Simulation summary

GGA-PBEsol gives Mo at the W position ($\mathrm{Mo_{W}}$) in orthorhombic Nb$_{2}$WTiSi$_{4}$ (niobium tungsten titanium silicide) (space group Pmm2) (substitution level 1/4) a substitution energy of -0.35 eV. HLE16 gives the (010) surface of SrCuBiS3 (space group P21/m) (7.9 Å film) a theoretical smallest direct gap of 1.859 eV. MEAM (force field) predicts that tetragonal Co-Pt compound Co$_{2}$Pt$_{3}$ (space group I4/mmm) has an elastic constant C$_{44}$ of 116.1 GPa, a Hill-averaged Poisson ratio of 0.348, a speed of sound (longitudinal, polycrystalline) of 4.526 km/s, a shear sound speed (polycrystalline) of 2.184 km/s and a θ$_{D}$ from elastic constants of 304.5 K. GGA-PBEsol gives monoclinic SrSbS$_{2}$I(110) surface (space group P2$_{1}$/m) (12.6 Å thick film) an ionization energy of 5.87 eV. HSE predicts that tetragonal ordered Hf$_{0.5}$Ti$_{1.5}$Mn (space group P4/mmm) (remark: doubtful: it includes the strain energy of another functional's geometry) has a formation energy of 0.36 eV per atom. HSE gives tetragonal Ba-Ga compound BaGa$_{4}$(100) surface (space group I4/mmm) (13.6 Å thick film) an electron work function of 3.51 eV. GGA-PBEsol predicts that a neutral O interstitial defect ($\mathrm{O_{i}}$) in tetragonal Ti-Zn-In compound Ti$_{9}$ZnIn$_{2}$ (space group P4/mmm) (supercell of 24 atoms) has a density of states within about 0.4 eV of the Fermi energy of 1.136 states/eV per atom. HSE predicts that a neutral Au vacancy ($\mathrm{V_{Au}}$) in tetragonal Pt-Pd-Au compound PtPd$_{9}$Au$_{2}$ (space group P4/mmm) (supercell of 24 atoms) has a density of states within about 0.4 eV of the Fermi energy of 1.048 states/eV per atom. r²SCAN+rVV10 predicts that Mo at the vanadium position ($\mathrm{Mo_{V}}$) in tetragonal rutile VO$_{2}$ (substitution level 1/8) has a density of states within about 0.4 eV of the Fermi energy of 0.377 states/eV per atom, a spin polarisation of the electronic states near the Fermi level of 96.98 %, a total spin moment m$_{s}$ of the cell of 9 μ_B and a max. atomic spin moment m$_{s}$ of 1.201 μ_B. HSE gives Ti at the Zr position ($\mathrm{Ti_{Zr}}$) (13-fold site) in tetragonal Zr$_{6}$Sn$_{2}$O (zirconium tin oxide) (space group P4/mnc) (substitution level 1/24) a density of states within about 0.4 eV of the Fermi energy of 0.488 states/eV per atom. DFT-LDA gives a neutral Li interstitial defect ($\mathrm{Li_{i}}$) in trigonal NbVI$_{6}$ (niobium vanadium iodide) (space group P$\bar{3}$1m) (supercell of 24 atoms) (remark: doubtful: the moment doesn't fit the electron count, so bands are partly filled on this k-mesh) a total spin moment m$_{s}$ of the cell of 9.577 μ_B and a max. atomic spin moment m$_{s}$ of 2.069 μ_B. HSE predicts that Ruddlesden-Popper Ba$_{2}$ZrO$_{4}$(100) surface (6.3 Å thick film) has a surface energy per unit area of 0.96 J/m². r²SCAN gives the (110) surface of MgHfPt2Sb2 (space group I-42d) (11.1 Å film) an average nearest-neighbor distance of 2.672 Å, a slab thickness between the outermost nuclei of 9.410 Å and a minimum distance between any two atoms of 2.559 Å. GGA-PBEsol gives neutral interstitial Hg ($\mathrm{Hg_{i}}$) in tetragonal Pd$_{5}$HgAs (palladium mercury arsenide) (space group P4/mmm) (supercell of 28 atoms) a density of states within about 0.4 eV of the Fermi energy of 0.320 states/eV per atom. PET-OMat-S (machine-learned potential) predicts that a neutral Cu vacancy ($\mathrm{V_{Cu}}$) (site 2 of 3) in orthorhombic Ni-Cu-Al compound NiCu$_{5}$Al$_{6}$ (space group Cmmm) (36-site supercell, all Δμ = 0 relative to the elemental phases) has an E$_{form}$ of 0.17 eV. DD-r²SCANH predicts that As at the Se position ($\mathrm{As_{Se}}$) in orthorhombic LiH$_{2}$SeI (space group Pmma) (substitution level 1/8) (remark: doubtful: the result may have an error that comes from the set-up or the analysis) has a max. atomic spin moment m$_{s}$ of 0.110 μ_B. r²SCAN+D4 gives Te at the S position ($\mathrm{Te_{S}}$) in monoclinic AgAuS (silver gold sulfide) (space group P2$_{1}$/m) (substitution level 1/12) a substitution energy of 0.47 eV. HISS predicts that orthorhombic CdHgSSe(100) surface (space group Pmn2$_{1}$) (6.3 Å thick film) has an ionization energy of 6.64 eV. HSE gives monoclinic Mn$_{2}$CoS$_{2}$O$_{4}$ (space group Cm) (remark: doubtful: it includes the strain energy of another functional's geometry) a formation energy of -0.98 eV per atom. M06 predicts that monoclinic BiSbGe$_{2}$O$_{7}$ (space group C2) has a theoretical electronic band gap of 3.58 eV. SCAN+rVV10 gives MgHgTe2 (space group Pmn21) a conduction-band effective mass of 0.08 m_0. PET-OMAD-S (machine-learned potential) predicts that orthorhombic B$_{2}$NP(110) surface (space group Pmc2$_{1}$) (10.0 Å thick film) has a surface energy per unit area of 0.61 J/m². rVV10 gives trigonal Sn$_{3}$PtS$_{8}$ (tin platinum sulfide) (space group P$\bar{3}$m1) (remark: doubtful) a conduction-band effective mass of 0.91 m_0. DFT-LDA gives monoclinic FeCo$_{3}$B$_{4}$ (iron cobalt boride) (space group Cm) a magnetic moment of 0.05 Bohr magnetons per atom. GGA-PBEsol gives orthorhombic Cs$_{2}$Ni$_{3}$S$_{4}$ (cesium nickel sulfide) (space group Fmmm) a formation energy of -0.80 eV per atom. r²SCAN-L predicts that Sb at the Te position ($\mathrm{Sb_{Te}}$) (site 2 of 2) in rhombohedral Pt$_{3}$Se$_{4}$Te$_{2}$ (space group R3) (substitution level 1/8) (remark: doubtful: it includes the strain energy of another functional's geometry) has a substitution energy of 0.01 eV. r²SCAN+D3(BJ)-ATM gives the (001) surface of CdGeO3 perovskite (space group Pnma) (10.5 Å film) a surface energy per unit area of 1.24 J/m². PET-OMat-S (machine-learned potential) predicts that hexagonal La$_{2}$PdNiSb$_{2}$ (lanthanum palladium nickel antimonide) (space group P$\bar{6}$m2) has a V/N of 24.8 Å3/atom. mTASK predicts that Ba at the Ca position ($\mathrm{Ba_{Ca}}$) in tetragonal Ca$_{2}$CoC (calcium cobalt carbide) (space group I$\bar{4}$2d) (substitution level 1/12) has a density of states within about 0.4 eV of the Fermi energy of 0.516 states/eV per atom. DFT-LDA predicts that a neutral Zn vacancy (site 3 of 4) in Mg3IrZn8 (space group P3m1) (36-atom cell, from the pure elements) (remark: doubtful: it includes the strain energy of another functional's geometry) has an E$_{form}$ of 0.60 eV. GGA-PBEsol gives HfZr2Ag (space group P4/mmm) a density of states within about 0.4 eV of the Fermi energy of 0.832 states/eV per atom. r²SCAN gives Cd at the Ca position ($\mathrm{Cd_{Ca}}$) in monoclinic CaMnF$_{5}$ (calcium manganese fluoride) (space group C2/c) (substitution level 1/4) (remark: not the ground state) a total spin moment m$_{s}$ of the cell of 16 μ_B and a max. atomic spin moment m$_{s}$ of 3.411 μ_B.